{"compound": "Bi2 La7 N2 Si1", "space_group": "I4/mmm, no. 139", "method": "r2SCAN+rVV10", "atomic volume [Å^3/atom]": 28}
{"compound": "zinc telluride", "space_group": "Cmcm, no. 63", "method": "r2SCAN+rVV10", "plasma frequency ωp [eV]": 3.86, "rms electron group velocity at EF [×10⁵ m/s]": 7.23, "resistivity–mean free path product (ρλ) [×10⁻¹⁶ Ω m²]": 25.0, "smallest intraband plasma frequency [eV]": 2.65, "highest plasma frequency ωp in any direction [eV]": 4.37, "product of bulk resistivity and mean free path (ρ0λ) along the optimal axis [×10⁻¹⁶ Ω m²]": 18.9}
{"compound": "Cl3 Fr1 H2", "space_group": "C2/c, no. 15", "method": "r2SCAN+rVV10", "energy offset between the first and second valence bands [eV]": 0.09}
{"compound": "(NH4)2Fe(SO4)2·6H2O", "space_group": "P2_1/c, no. 14", "method": "HSE", "calculated VBM–CBM gap [eV]": 4.2}